Simulation summary

| Formula | System | Functional | Remark | Result |
|---|---|---|---|---|
| gaseous Si(NMe2)2(OH) | name: bis(dimethylamido)(hydroxo)silicon | G0W0@ωB97X-D3(BJ)//ωB97X-D3(BJ) | not checked against measurements | ionisation energy of occupied level 7, counted from the highest, degenerate levels grouped 12.9 eV; ionisation energy of occupied level 8, counted from the highest, degenerate levels grouped 13.1 eV; ionisation energy of occupied level 9, counted from the highest, degenerate levels grouped 13.8 eV; ionisation energy of occupied level 10, counted from the highest, degenerate levels grouped 13.8 eV; ionisation energy of occupied level 11, counted from the highest, degenerate levels grouped 14.1 eV; ionisation energy of occupied level 12, counted from the highest, degenerate levels grouped 15.1 eV |
| gaseous HfCp2(NH2)2 | name: diamidobis(cyclopentadienyl)hafnium | G0W0@ωB97X-D3(BJ)//ωB97X-D3(BJ) | not checked against measurements | ionisation energy of occupied level 7, counted from the highest, degenerate levels grouped 12.8 eV; ionisation energy of occupied level 8, counted from the highest, degenerate levels grouped 13.1 eV; ionisation energy of occupied level 9, counted from the highest, degenerate levels grouped 13.7 eV; ionisation energy of occupied level 10, counted from the highest, degenerate levels grouped 14.0 eV; ionisation energy of occupied level 11, counted from the highest, degenerate levels grouped 15.0 eV; ionisation energy of occupied level 12, counted from the highest, degenerate levels grouped 17.5 eV |
| gaseous Co(MeCp)H | name: hydrido(methylcyclopentadienyl)cobalt | G0W0@ωB97X-D3(BJ)//ωB97X-D3(BJ) | not checked against measurements | ionisation energy of occupied level 7, counted from the highest, degenerate levels grouped 10.0 eV; ionisation energy of occupied level 8, counted from the highest, degenerate levels grouped 11.6 eV; ionisation energy of occupied level 9, counted from the highest, degenerate levels grouped 12.3 eV; ionisation energy of occupied level 10, counted from the highest, degenerate levels grouped 12.3 eV; ionisation energy of occupied level 11, counted from the highest, degenerate levels grouped 12.7 eV; ionisation energy of occupied level 12, counted from the highest, degenerate levels grouped 12.7 eV |
| gaseous MoCl5(NHMe2) | name: pentachloro(dimethylamine)molybdenum | G0W0@ωB97X-D3(BJ)//ωB97X-D3(BJ) | not checked against measurements | ionisation energy of occupied level 7, counted from the highest, degenerate levels grouped 12.2 eV; ionisation energy of occupied level 8, counted from the highest, degenerate levels grouped 12.4 eV; ionisation energy of occupied level 9, counted from the highest, degenerate levels grouped 13.2 eV; ionisation energy of occupied level 10, counted from the highest, degenerate levels grouped 13.5 eV; ionisation energy of occupied level 11, counted from the highest, degenerate levels grouped 13.9 eV; ionisation energy of occupied level 12, counted from the highest, degenerate levels grouped 14.0 eV |
| gaseous SiH(NH2)2 | name: diamidohydridosilicon | G0W0@ωB97X-D3(BJ)//ωB97X-D3(BJ) | not checked against measurements | ionisation energy of occupied level 7, counted from the highest, degenerate levels grouped 13.2 eV; ionisation energy of occupied level 8, counted from the highest, degenerate levels grouped 14.4 eV; ionisation energy of occupied level 9, counted from the highest, degenerate levels grouped 16.8 eV; ionisation energy of occupied level 10, counted from the highest, degenerate levels grouped 17.1 eV; ionisation energy of occupied level 11, counted from the highest, degenerate levels grouped 17.6 eV; ionisation energy of occupied level 12, counted from the highest, degenerate levels grouped 26.5 eV |
| gaseous LaBr2(NH2) | name: amidodibromolanthanum | G0W0@ωB97X-D3(BJ)//ωB97X-D3(BJ) | not checked against measurements | ionisation energy of occupied level 7, counted from the highest, degenerate levels grouped 16.0 eV; ionisation energy of occupied level 8, counted from the highest, degenerate levels grouped 22.4 eV; ionisation energy of occupied level 9, counted from the highest, degenerate levels grouped 24.9 eV; ionisation energy of occupied level 10, counted from the highest, degenerate levels grouped 26.7 eV; ionisation energy of occupied level 11, counted from the highest, degenerate levels grouped 26.7 eV; ionisation energy of occupied level 12, counted from the highest, degenerate levels grouped 27.3 eV |
| gaseous Si(NMe2)2(OiPr) | name: bis(dimethylamido)(isopropoxo)silicon | G0W0@ωB97X-D3(BJ)//ωB97X-D3(BJ) | not checked against measurements | ionisation energy of occupied level 7, counted from the highest, degenerate levels grouped 12.9 eV; ionisation energy of occupied level 8, counted from the highest, degenerate levels grouped 13.1 eV; ionisation energy of occupied level 9, counted from the highest, degenerate levels grouped 13.2 eV; ionisation energy of occupied level 10, counted from the highest, degenerate levels grouped 13.8 eV; ionisation energy of occupied level 11, counted from the highest, degenerate levels grouped 13.9 eV; ionisation energy of occupied level 12, counted from the highest, degenerate levels grouped 14.8 eV |
| gaseous MoO2(OH) | name: hydroxodioxomolybdenum | G0W0@ωB97X-D3(BJ)//ωB97X-D3(BJ) | not checked against measurements | ionisation energy of occupied level 7, counted from the highest, degenerate levels grouped 13.9 eV; ionisation energy of occupied level 8, counted from the highest, degenerate levels grouped 14.4 eV; ionisation energy of occupied level 9, counted from the highest, degenerate levels grouped 14.9 eV; ionisation energy of occupied level 10, counted from the highest, degenerate levels grouped 18.2 eV; ionisation energy of occupied level 11, counted from the highest, degenerate levels grouped 28.3 eV; ionisation energy of occupied level 12, counted from the highest, degenerate levels grouped 31.5 eV |
| gaseous Sc(NH2)(OiPr)2 | name: amidodiisopropoxoscandium | G0W0@ωB97X-D3(BJ)//ωB97X-D3(BJ) | not checked against measurements | ionisation energy of occupied level 7, counted from the highest, degenerate levels grouped 13.8 eV; ionisation energy of occupied level 8, counted from the highest, degenerate levels grouped 14.6 eV; ionisation energy of occupied level 9, counted from the highest, degenerate levels grouped 15.2 eV; ionisation energy of occupied level 10, counted from the highest, degenerate levels grouped 15.3 eV; ionisation energy of occupied level 11, counted from the highest, degenerate levels grouped 16.0 eV; ionisation energy of occupied level 12, counted from the highest, degenerate levels grouped 19.0 eV |
| gaseous Co(SiH3)(CO)4 | name: tetracarbonyl(silyl)cobalt | G0W0@ωB97X-D3(BJ)//ωB97X-D3(BJ) | not checked against measurements | ionisation energy of occupied level 7, counted from the highest, degenerate levels grouped 16.0 eV; ionisation energy of occupied level 8, counted from the highest, degenerate levels grouped 16.2 eV; ionisation energy of occupied level 9, counted from the highest, degenerate levels grouped 16.6 eV; ionisation energy of occupied level 10, counted from the highest, degenerate levels grouped 17.0 eV; ionisation energy of occupied level 11, counted from the highest, degenerate levels grouped 18.1 eV; ionisation energy of occupied level 12, counted from the highest, degenerate levels grouped 19.2 eV |
| gaseous Zr(NMe2)(OH)2 | name: (dimethylamido)dihydroxozirconium | G0W0@ωB97X-D3(BJ)//ωB97X-D3(BJ) | not checked against measurements | ionisation energy of occupied level 7, counted from the highest, degenerate levels grouped 13.0 eV; ionisation energy of occupied level 8, counted from the highest, degenerate levels grouped 13.7 eV; ionisation energy of occupied level 9, counted from the highest, degenerate levels grouped 14.9 eV; ionisation energy of occupied level 10, counted from the highest, degenerate levels grouped 15.3 eV; ionisation energy of occupied level 11, counted from the highest, degenerate levels grouped 15.5 eV; ionisation energy of occupied level 12, counted from the highest, degenerate levels grouped 15.8 eV |
| gaseous Nb(NtBu)F3 | name: (tert-butylimido)trifluoroniobium | G0W0@ωB97X-D3(BJ)//ωB97X-D3(BJ) | not checked against measurements | ionisation energy of occupied level 7, counted from the highest, degenerate levels grouped 15.0 eV; ionisation energy of occupied level 8, counted from the highest, degenerate levels grouped 15.5 eV; ionisation energy of occupied level 9, counted from the highest, degenerate levels grouped 15.7 eV; ionisation energy of occupied level 10, counted from the highest, degenerate levels grouped 15.7 eV; ionisation energy of occupied level 11, counted from the highest, degenerate levels grouped 16.1 eV; ionisation energy of occupied level 12, counted from the highest, degenerate levels grouped 16.2 eV |
| gaseous AuCl2 | name: gold dichloride | G0W0@ωB97X-D3(BJ)//ωB97X-D3(BJ) | not checked against measurements | ionisation energy of occupied level 7, counted from the highest, degenerate levels grouped 12.7 eV; ionisation energy of occupied level 8, counted from the highest, degenerate levels grouped 12.9 eV; ionisation energy of occupied level 9, counted from the highest, degenerate levels grouped 13.0 eV; ionisation energy of occupied level 10, counted from the highest, degenerate levels grouped 13.2 eV; ionisation energy of occupied level 11, counted from the highest, degenerate levels grouped 13.4 eV; ionisation energy of occupied level 12, counted from the highest, degenerate levels grouped 14.5 eV |
| gaseous SiMe3(OtBu) | name: (tert-butoxy)trimethylsilane | G0W0@ωB97X-D3(BJ)//ωB97X-D3(BJ) | - | ionisation energy of occupied level 7, counted from the highest, degenerate levels grouped 13.6 eV; ionisation energy of occupied level 8, counted from the highest, degenerate levels grouped 14.0 eV; ionisation energy of occupied level 9, counted from the highest, degenerate levels grouped 14.4 eV; ionisation energy of occupied level 10, counted from the highest, degenerate levels grouped 14.9 eV; ionisation energy of occupied level 11, counted from the highest, degenerate levels grouped 15.6 eV; ionisation energy of occupied level 12, counted from the highest, degenerate levels grouped 16.6 eV |
| gaseous TiCl3(OH) | name: trichloro(hydroxo)titanium | G0W0@ωB97X-D3(BJ)//ωB97X-D3(BJ) | not checked against measurements | ionisation energy of occupied level 7, counted from the highest, degenerate levels grouped 13.8 eV; ionisation energy of occupied level 8, counted from the highest, degenerate levels grouped 18.2 eV; ionisation energy of occupied level 9, counted from the highest, degenerate levels grouped 24.7 eV; ionisation energy of occupied level 10, counted from the highest, degenerate levels grouped 31.5 eV |
| gaseous WF4Cl2 | name: dichlorotetrafluorotungsten | G0W0@ωB97X-D3(BJ)//ωB97X-D3(BJ) | not checked against measurements | ionisation energy of occupied level 7, counted from the highest, degenerate levels grouped 16.5 eV; ionisation energy of occupied level 8, counted from the highest, degenerate levels grouped 16.5 eV; ionisation energy of occupied level 9, counted from the highest, degenerate levels grouped 17.4 eV; ionisation energy of occupied level 10, counted from the highest, degenerate levels grouped 18.4 eV; ionisation energy of occupied level 11, counted from the highest, degenerate levels grouped 18.6 eV; ionisation energy of occupied level 12, counted from the highest, degenerate levels grouped 19.2 eV |
| gaseous BMe3(OMe2) | name: (dimethyl ether)trimethylboron | G0W0@ωB97X-D3(BJ)//ωB97X-D3(BJ) | - | ionisation energy of occupied level 7, counted from the highest, degenerate levels grouped 14.1 eV; ionisation energy of occupied level 8, counted from the highest, degenerate levels grouped 14.4 eV; ionisation energy of occupied level 9, counted from the highest, degenerate levels grouped 14.9 eV; ionisation energy of occupied level 10, counted from the highest, degenerate levels grouped 15.0 eV; ionisation energy of occupied level 11, counted from the highest, degenerate levels grouped 17.1 eV; ionisation energy of occupied level 12, counted from the highest, degenerate levels grouped 17.1 eV |
| gaseous TiF4(NHMe2) | name: (dimethylamine)tetrafluorotitanium | G0W0@ωB97X-D3(BJ)//ωB97X-D3(BJ) | not checked against measurements | ionisation energy of occupied level 7, counted from the highest, degenerate levels grouped 15.1 eV; ionisation energy of occupied level 8, counted from the highest, degenerate levels grouped 15.2 eV; ionisation energy of occupied level 9, counted from the highest, degenerate levels grouped 15.4 eV; ionisation energy of occupied level 10, counted from the highest, degenerate levels grouped 15.9 eV; ionisation energy of occupied level 11, counted from the highest, degenerate levels grouped 16.5 eV; ionisation energy of occupied level 12, counted from the highest, degenerate levels grouped 17.1 eV |
| gaseous CF2I | name: difluoroiodomethyl radical | G0W0@ωB97X-D3(BJ)//ωB97X-D3(BJ) | not checked against measurements | ionisation energy of occupied level 7, counted from the highest, degenerate levels grouped 16.8 eV; ionisation energy of occupied level 8, counted from the highest, degenerate levels grouped 18.0 eV; ionisation energy of occupied level 9, counted from the highest, degenerate levels grouped 18.4 eV; ionisation energy of occupied level 10, counted from the highest, degenerate levels grouped 18.9 eV; ionisation energy of occupied level 11, counted from the highest, degenerate levels grouped 20.0 eV; ionisation energy of occupied level 12, counted from the highest, degenerate levels grouped 22.0 eV |
| gaseous TaS2 | name: tantalum disulfide | G0W0@ωB97X-D3(BJ)//ωB97X-D3(BJ) | not checked against measurements | ionisation energy of occupied level 7, counted from the highest, degenerate levels grouped 11.3 eV; ionisation energy of occupied level 8, counted from the highest, degenerate levels grouped 20.1 eV; ionisation energy of occupied level 9, counted from the highest, degenerate levels grouped 20.3 eV |
| gaseous Ti(OtBu) | name: (tert-butoxo)titanium | G0W0@ωB97X-D3(BJ)//ωB97X-D3(BJ) | not checked against measurements; a ground state's spin is unsure | ionisation energy of occupied level 7, counted from the highest, degenerate levels grouped 13.4 eV; ionisation energy of occupied level 8, counted from the highest, degenerate levels grouped 14.1 eV; ionisation energy of occupied level 9, counted from the highest, degenerate levels grouped 15.5 eV; ionisation energy of occupied level 10, counted from the highest, degenerate levels grouped 16.0 eV; ionisation energy of occupied level 11, counted from the highest, degenerate levels grouped 18.4 eV; ionisation energy of occupied level 12, counted from the highest, degenerate levels grouped 22.5 eV |
| gaseous B(SiH3)Cl2 | name: dichloro(silyl)borane | G0W0@ωB97X-D3(BJ)//ωB97X-D3(BJ) | - | ionisation energy of occupied level 7, counted from the highest, degenerate levels grouped 17.0 eV; ionisation energy of occupied level 8, counted from the highest, degenerate levels grouped 18.8 eV |
| gaseous Ru(NH2)2 | name: diamidoruthenium | G0W0@ωB97X-D3(BJ)//ωB97X-D3(BJ) | not checked against measurements; a ground state's spin is unsure | ionisation energy of occupied level 7, counted from the highest, degenerate levels grouped 9.7 eV; ionisation energy of occupied level 8, counted from the highest, degenerate levels grouped 10.1 eV; ionisation energy of occupied level 9, counted from the highest, degenerate levels grouped 10.5 eV; ionisation energy of occupied level 10, counted from the highest, degenerate levels grouped 12.9 eV; ionisation energy of occupied level 11, counted from the highest, degenerate levels grouped 13.7 eV; ionisation energy of occupied level 12, counted from the highest, degenerate levels grouped 14.1 eV |
| gaseous Ir(O)H | name: hydridooxoiridium | G0W0@ωB97X-D3(BJ)//ωB97X-D3(BJ) | not checked against measurements | ionisation energy of occupied level 7, counted from the highest, degenerate levels grouped 12.8 eV; ionisation energy of occupied level 8, counted from the highest, degenerate levels grouped 12.8 eV; ionisation energy of occupied level 9, counted from the highest, degenerate levels grouped 13.6 eV; ionisation energy of occupied level 10, counted from the highest, degenerate levels grouped 13.7 eV; ionisation energy of occupied level 11, counted from the highest, degenerate levels grouped 14.5 eV; ionisation energy of occupied level 12, counted from the highest, degenerate levels grouped 15.1 eV |
| gaseous Ta(NtBu)Br | name: bromo(tert-butylimido)tantalum | G0W0@ωB97X-D3(BJ)//ωB97X-D3(BJ) | not checked against measurements; a ground state's spin is unsure; spin-contaminated | ionisation energy of occupied level 7, counted from the highest, degenerate levels grouped 13.2 eV; ionisation energy of occupied level 8, counted from the highest, degenerate levels grouped 14.0 eV; ionisation energy of occupied level 9, counted from the highest, degenerate levels grouped 15.3 eV; ionisation energy of occupied level 10, counted from the highest, degenerate levels grouped 15.5 eV; ionisation energy of occupied level 11, counted from the highest, degenerate levels grouped 17.8 eV; ionisation energy of occupied level 12, counted from the highest, degenerate levels grouped 22.4 eV |
| gaseous SiCl(OH) | name: chloro(hydroxo)silicon | G0W0@ωB97X-D3(BJ)//ωB97X-D3(BJ) | not checked against measurements | ionisation energy of occupied level 7, counted from the highest, degenerate levels grouped 25.1 eV; ionisation energy of occupied level 8, counted from the highest, degenerate levels grouped 32.2 eV |
| gaseous TiS | name: titanium monosulfide | G0W0@ωB97X-D3(BJ)//ωB97X-D3(BJ) | not checked against measurements | ionisation energy of occupied level 7, counted from the highest, degenerate levels grouped 18.8 eV |
| gaseous SbBr2 | name: antimony dibromide | G0W0@ωB97X-D3(BJ)//ωB97X-D3(BJ) | not checked against measurements | ionisation energy of occupied level 7, counted from the highest, degenerate levels grouped 12.8 eV; ionisation energy of occupied level 8, counted from the highest, degenerate levels grouped 17.1 eV; ionisation energy of occupied level 9, counted from the highest, degenerate levels grouped 18.1 eV; ionisation energy of occupied level 10, counted from the highest, degenerate levels grouped 24.0 eV; ionisation energy of occupied level 11, counted from the highest, degenerate levels grouped 24.5 eV |
| gaseous RhHCl2 | name: dichlorohydridorhodium | G0W0@ωB97X-D3(BJ)//ωB97X-D3(BJ) | not checked against measurements; a ground state's spin is unsure | ionisation energy of occupied level 7, counted from the highest, degenerate levels grouped 12.3 eV; ionisation energy of occupied level 8, counted from the highest, degenerate levels grouped 12.3 eV; ionisation energy of occupied level 9, counted from the highest, degenerate levels grouped 12.5 eV; ionisation energy of occupied level 10, counted from the highest, degenerate levels grouped 12.5 eV; ionisation energy of occupied level 11, counted from the highest, degenerate levels grouped 12.9 eV; ionisation energy of occupied level 12, counted from the highest, degenerate levels grouped 14.0 eV |
| gaseous Zn(Me-amd) | name: (N,N'-dimethylacetamidinato)zinc | G0W0@ωB97X-D3(BJ)//ωB97X-D3(BJ) | not checked against measurements | ionisation energy of occupied level 7, counted from the highest, degenerate levels grouped 11.5 eV; ionisation energy of occupied level 8, counted from the highest, degenerate levels grouped 13.5 eV; ionisation energy of occupied level 9, counted from the highest, degenerate levels grouped 14.0 eV; ionisation energy of occupied level 10, counted from the highest, degenerate levels grouped 14.3 eV; ionisation energy of occupied level 11, counted from the highest, degenerate levels grouped 14.7 eV; ionisation energy of occupied level 12, counted from the highest, degenerate levels grouped 15.4 eV |
| gaseous MoH2Cl | name: chlorodihydridomolybdenum | G0W0@ωB97X-D3(BJ)//ωB97X-D3(BJ) | not checked against measurements | ionisation energy of occupied level 7, counted from the highest, degenerate levels grouped 11.9 eV; ionisation energy of occupied level 8, counted from the highest, degenerate levels grouped 12.0 eV; ionisation energy of occupied level 9, counted from the highest, degenerate levels grouped 12.5 eV; ionisation energy of occupied level 10, counted from the highest, degenerate levels grouped 13.1 eV; ionisation energy of occupied level 11, counted from the highest, degenerate levels grouped 24.4 eV |
| gaseous Co(NH2)(iPr-amd) | name: amido(N,N'-diisopropylacetamidinato)cobalt | G0W0@ωB97X-D3(BJ)//ωB97X-D3(BJ) | not checked against measurements | ionisation energy of occupied level 7, counted from the highest, degenerate levels grouped 10.0 eV; ionisation energy of occupied level 8, counted from the highest, degenerate levels grouped 10.2 eV; ionisation energy of occupied level 9, counted from the highest, degenerate levels grouped 10.7 eV; ionisation energy of occupied level 10, counted from the highest, degenerate levels grouped 11.0 eV; ionisation energy of occupied level 11, counted from the highest, degenerate levels grouped 11.2 eV; ionisation energy of occupied level 12, counted from the highest, degenerate levels grouped 11.6 eV |